| crystal | case | method | remark | result |
|---|---|---|---|---|
| SnO2:I (P42/mnm, 3.12% of the O sublattice, [I] = 1.7×10²¹ cm⁻³) | periodic array of neutral dopants, undoped r2SCAN lattice, site symmetry m, no SOC | TASK on r2SCAN geometries | not checked against measurements; the host is distorted throughout the cell; another form is close in energy, and other methods may prefer it | band velocity relative to the undoped band's (corrected for the array's band folding, at the Fermi surface) 0.92; spectral weight kept by the unfolded band (at the Fermi surface) 88 %; share of the band on I (at the Fermi surface) 3.3 %; share of the band on the replaced atom before doping (at the Fermi surface) 1.5 % |
| anatase TiO2 (I41/amd) with Ce on 1.56% of the Ti sites (4.6×10²⁰ cm⁻³) | periodic array of neutral dopants, at the undoped r2SCAN lattice, no spin-orbit coupling | LAK on r2SCAN geometries | not checked against measurements | band velocity relative to the undoped band's (corrected for the array's band folding, conduction band, at the level that one electron per dopant would reach) 0.93; spectral weight kept by the unfolded band (conduction band, at the level that one electron per dopant would reach) 86 %; share of the band on Ce (conduction band, at the level that one electron per dopant would reach) 7.4 %; share of the band on the replaced atom before doping (conduction band, at the level that one electron per dopant would reach) 1.5 % |
| 3C polytype of SiC (F-43m) with lead substituting for 6.25% of the silicon at a dopant density of 3.0×10²¹ cm⁻³ | periodically doped with neutral impurities, r2SCAN cell parameters from before doping, excluding SOC | HSE06 on r2SCAN geometries | not checked against measurements | band velocity relative to the undoped band's (corrected for the array's band folding, conduction band, at the level that one electron per dopant would reach) 0.97; spectral weight kept by the unfolded band (conduction band, at the level that one electron per dopant would reach) 95 %; share of the band on Pb (conduction band, at the level that one electron per dopant would reach) 6.4 %; share of the band on the replaced atom before doping (conduction band, at the level that one electron per dopant would reach) 4.7 % |
| 2H-WSe2 (P63/mmc) substitutionally doped with molybdenum to 6.7×10²⁰ cm⁻³ (4.17% of the tungsten sites) | layered bulk crystal, periodic neutral dopants, pristine r2SCAN+rVV10 cell, no SOC | LAK on r2SCAN+rVV10 geometries | not checked against measurements | band velocity relative to the undoped band's (corrected for the array's band folding, conduction band, at the level that one electron per dopant would reach) 0.97; spectral weight kept by the unfolded band (conduction band, at the level that one electron per dopant would reach) 96 %; share of the band on Mo (conduction band, at the level that one electron per dopant would reach) 8.8 %; share of the band on the replaced atom before doping (conduction band, at the level that one electron per dopant would reach) 3.2 % |
| R3m InGaZnO4 with B substituted for 6.25% of the Zn atoms (7.7×10²⁰ cm⁻³) | Ga/Zn layer-ordered crystal, periodic neutral dopants on C_s sites, pristine r2SCAN cell, no SOC | r2SCAN meta-GGA | not checked against measurements; another form is close in energy, and other methods may prefer it | band velocity relative to the undoped band's (corrected for the array's band folding, at the Fermi surface) 0.99; spectral weight kept by the unfolded band (at the Fermi surface) 97 %; share of the band on B (at the Fermi surface) 0.2 %; share of the band on the replaced atom before doping (at the Fermi surface) 0.5 % |
| InP (F-43m) with Y on 6.25% of the In sites (1.2×10²¹ cm⁻³) | periodic array of neutral dopants, at the undoped r2SCAN+rVV10 lattice, no spin-orbit coupling | TASK on r2SCAN geometries | not checked against measurements | band velocity relative to the undoped band's (corrected for the array's band folding, conduction band, at the level that one electron per dopant would reach) 0.98; spectral weight kept by the unfolded band (conduction band, at the level that one electron per dopant would reach) 83 %; share of the band on Y (conduction band, at the level that one electron per dopant would reach) 3.5 %; share of the band on the replaced atom before doping (conduction band, at the level that one electron per dopant would reach) 3.3 % |
| substitutionally Sn-doped MgZnO2 (Pmc21, 6.25% of Mg sites, 1.3×10²¹ cm⁻³) | non-SOC calculation, ordered alloy host at its undoped r2SCAN lattice constants, periodic neutral impurity array | r2SCAN meta-GGA | not checked against measurements | band velocity relative to the undoped band's (corrected for the array's band folding, conduction band, at the level that one electron per dopant would reach) 0.83; spectral weight kept by the unfolded band (conduction band, at the level that one electron per dopant would reach) 74 %; share of the band on Sn (conduction band, at the level that one electron per dopant would reach) 6.7 %; share of the band on the replaced atom before doping (conduction band, at the level that one electron per dopant would reach) 0.6 % |
| GaAlAs2 (P-4m2) containing 1.4×10²¹ Cd atoms/cm³ in place of 12.5% of the Ga atoms | non-SOC calculation, ordered alloy host at its undoped r2SCAN lattice constants, periodic neutral impurity array | TASK on r2SCAN geometries | not checked against measurements | band velocity relative to the undoped band's (corrected for the array's band folding, at the Fermi surface) 0.93; spectral weight kept by the unfolded band (at the Fermi surface) 70 %; share of the band on Cd (at the Fermi surface) 7.0 %; share of the band on the replaced atom before doping (at the Fermi surface) 1.8 % |
| As-site-doped AlAs (F-43m) with 6.8×10²⁰ Se atoms per cm³ (3.12% of that sublattice) | periodically doped with neutral impurities, r2SCAN cell parameters from before doping, excluding SOC | HSE06 on r2SCAN geometries | not checked against measurements | band velocity relative to the undoped band's (corrected for the array's band folding, at the Fermi surface) 1.01; spectral weight kept by the unfolded band (at the Fermi surface) 92 %; share of the band on Se (at the Fermi surface) 3.6 %; share of the band on the replaced atom before doping (at the Fermi surface) 1.3 % |
| GaAlAs2 (P-4m2) with Cd on 3.12% of the Al sites (3.4×10²⁰ cm⁻³) | ordered alloy, periodic array of neutral dopants, at the undoped r2SCAN lattice, no spin-orbit coupling | r2SCAN meta-GGA | not checked against measurements | band velocity relative to the undoped band's (corrected for the array's band folding, at the Fermi surface) 0.89; spectral weight kept by the unfolded band (at the Fermi surface) 75 %; share of the band on Cd (at the Fermi surface) 4.3 %; share of the band on the replaced atom before doping (at the Fermi surface) 0.2 % |
| α-Ga2O3 (R-3c) with Ce on 6.25% of the Ga sites (2.6×10²¹ cm⁻³) | periodic array of neutral dopants, at the undoped r2SCAN lattice, no spin-orbit coupling | HSE06 on r2SCAN geometries | not checked against measurements | band velocity relative to the undoped band's (corrected for the array's band folding, conduction band, at the level that one electron per dopant would reach) 1.01; spectral weight kept by the unfolded band (conduction band, at the level that one electron per dopant would reach) 87 %; share of the band on Ce (conduction band, at the level that one electron per dopant would reach) 1.4 %; share of the band on the replaced atom before doping (conduction band, at the level that one electron per dopant would reach) 3.2 % |
| Zn-site-doped ZnTe (F-43m) with 2.8×10²⁰ Al atoms per cm³ (1.56% of that sublattice) | periodic impurity array (q = 0), undoped r2SCAN+rVV10 latt. params., w/o SOC | TASK on r2SCAN geometries | not checked against measurements | band velocity relative to the undoped band's (corrected for the array's band folding, at the Fermi surface) 0.98; spectral weight kept by the unfolded band (at the Fermi surface) 97 %; share of the band on Al (at the Fermi surface) 2.1 %; share of the band on the replaced atom before doping (at the Fermi surface) 0.8 % |
| F-doped GaN (P63mc, 2.78% of N sites substituted, 1.2×10²¹ cm⁻³) | periodic array of neutral dopants, undoped r2SCAN lattice, site symmetry m, no SOC | r2SCAN meta-GGA | not checked against measurements; another form is close in energy, and other methods may prefer it | band velocity relative to the undoped band's (corrected for the array's band folding, conduction band, at the level that one electron per dopant would reach) 0.63; spectral weight kept by the unfolded band (conduction band, at the level that one electron per dopant would reach) 55 %; share of the band on F (conduction band, at the level that one electron per dopant would reach) 2.5 %; share of the band on the replaced atom before doping (conduction band, at the level that one electron per dopant would reach) 1.8 % |
| BP (F-43m) with a substitutional tellurium concentration of 1.3×10²¹ cm⁻³ (3.12% of the phosphorus sublattice) | periodically doped with neutral impurities, r2SCAN cell parameters from before doping, excluding SOC | HSE06 on r2SCAN geometries | not checked against measurements | band velocity relative to the undoped band's (corrected for the array's band folding, at the Fermi surface) 1; spectral weight kept by the unfolded band (at the Fermi surface) 97 %; share of the band on Te (at the Fermi surface) 5.6 %; share of the band on the replaced atom before doping (at the Fermi surface) 1.9 % |
| Ga-site-doped GaAs (F-43m) with 6.9×10²⁰ Hg atoms per cm³ (3.12% of that sublattice) | periodically doped with neutral impurities, r2SCAN cell parameters from before doping, excluding SOC | HSE06 on r2SCAN geometries | not checked against measurements | band velocity relative to the undoped band's (corrected for the array's band folding, at the Fermi surface) 0.99; spectral weight kept by the unfolded band (at the Fermi surface) 80 %; share of the band on Hg (at the Fermi surface) 5.4 %; share of the band on the replaced atom before doping (at the Fermi surface) 0.9 % |
| 2H-MoSe2 (P63/mmc) containing 2.0×10²¹ cm⁻³ substitutional Te_Se defects (6.25% of Se sites) | layered bulk crystal, periodic neutral dopants, pristine r2SCAN+rVV10 cell, no SOC | LAK on r2SCAN+rVV10 geometries | not checked against measurements | band velocity relative to the undoped band's (corrected for the array's band folding, conduction band, at the level that one electron per dopant would reach) 1; spectral weight kept by the unfolded band (conduction band, at the level that one electron per dopant would reach) 97 %; share of the band on Te (conduction band, at the level that one electron per dopant would reach) 1.8 %; share of the band on the replaced atom before doping (conduction band, at the level that one electron per dopant would reach) 1.0 % |
| Zn-site-doped ZnTe (F-43m) with 5.6×10²⁰ Li atoms per cm³ (3.12% of that sublattice) | periodic impurity array (q = 0), undoped r2SCAN+rVV10 latt. params., w/o SOC | TASK on r2SCAN geometries | not checked against measurements | band velocity relative to the undoped band's (corrected for the array's band folding, at the Fermi surface) 0.97; spectral weight kept by the unfolded band (at the Fermi surface) 97 %; share of the band on Li (at the Fermi surface) 0.3 %; share of the band on the replaced atom before doping (at the Fermi surface) 0.5 % |
| tantalum-doped rutile GeO2 (P42/mnm), 2.08% Ge-site substitution, 7.5×10²⁰ cm⁻³ | periodically doped with neutral impurities, r2SCAN cell parameters from before doping, excluding SOC | TASK on r2SCAN geometries | not checked against measurements | band velocity relative to the undoped band's (corrected for the array's band folding, conduction band, at the level that one electron per dopant would reach) 0.99; spectral weight kept by the unfolded band (conduction band, at the level that one electron per dopant would reach) 97 %; share of the band on Ta (conduction band, at the level that one electron per dopant would reach) 0.2 %; share of the band on the replaced atom before doping (conduction band, at the level that one electron per dopant would reach) 1.2 % |
| 2H-WSe2 (P63/mmc) with Ge on 2.08% of the Se sites (6.7×10²⁰ cm⁻³) | bulk layered crystal, periodic array of neutral dopants, at the undoped r2SCAN+rVV10 lattice, no spin-orbit coupling | LAK on r2SCAN+rVV10 geometries | not checked against measurements | band velocity relative to the undoped band's (corrected for the array's band folding, valence band, at the level that one hole per dopant would reach) 0.72; spectral weight kept by the unfolded band (valence band, at the level that one hole per dopant would reach) 63 %; share of the band on Ge (valence band, at the level that one hole per dopant would reach) 3.1 %; share of the band on the replaced atom before doping (valence band, at the level that one hole per dopant would reach) 0.5 % |
| silicon-doped α-Ga2O3 (R-3c), 3.12% Ga-site substitution, 1.3×10²¹ cm⁻³ | periodically doped with neutral impurities, r2SCAN cell parameters from before doping, excluding SOC | TASK on r2SCAN geometries | not checked against measurements | band velocity relative to the undoped band's (corrected for the array's band folding, at the Fermi surface) 0.99; spectral weight kept by the unfolded band (at the Fermi surface) 99 %; share of the band on Si (at the Fermi surface) 0.7 %; share of the band on the replaced atom before doping (at the Fermi surface) 1.7 % |
| InAlP2 (P-4m2) with Se on 6.25% of the P sites (1.4×10²¹ cm⁻³) | ordered alloy, periodic array of neutral dopants, at the undoped r2SCAN lattice, no spin-orbit coupling | r2SCAN meta-GGA | not checked against measurements | band velocity relative to the undoped band's (corrected for the array's band folding, at the Fermi surface) 1.01; spectral weight kept by the unfolded band (at the Fermi surface) 94 %; share of the band on Se (at the Fermi surface) 3.2 %; share of the band on the replaced atom before doping (at the Fermi surface) 2.1 % |
| Sb-site-doped InSb (F-43m) with 9.0×10²⁰ C atoms per cm³ (6.25% of that sublattice) | periodic impurity array (q = 0), undoped r2SCAN+rVV10 latt. params., w/o SOC | HSE06 on r2SCAN geometries | not checked against measurements | band velocity relative to the undoped band's (corrected for the array's band folding, at the Fermi surface) 0.95; spectral weight kept by the unfolded band (at the Fermi surface) 86 %; share of the band on C (at the Fermi surface) 1.2 %; share of the band on the replaced atom before doping (at the Fermi surface) 4.9 % |
| AlAs (F-43m) with a substitutional sulfur concentration of 1.4×10²¹ cm⁻³ (6.25% of the arsenic sublattice) | periodically doped with neutral impurities, r2SCAN cell parameters from before doping, excluding SOC | HSE06 on r2SCAN geometries | not checked against measurements | band velocity relative to the undoped band's (corrected for the array's band folding, at the Fermi surface) 1.02; spectral weight kept by the unfolded band (at the Fermi surface) 95 %; share of the band on S (at the Fermi surface) 4.7 %; share of the band on the replaced atom before doping (at the Fermi surface) 2.2 % |
| Zn2SnO4 (P4122), with 12.5% of Sn replaced by Si (1.5 × 10^21 cm^-3) | periodically doped with neutral impurities, r2SCAN cell parameters from before doping, excluding SOC | HSE06 on r2SCAN geometries | not checked against measurements | band velocity relative to the undoped band's (corrected for the array's band folding, conduction band, at the level that one electron per dopant would reach) 0.99; spectral weight kept by the unfolded band (conduction band, at the level that one electron per dopant would reach) 97 %; share of the band on Si (conduction band, at the level that one electron per dopant would reach) 0.6 %; share of the band on the replaced atom before doping (conduction band, at the level that one electron per dopant would reach) 3.0 % |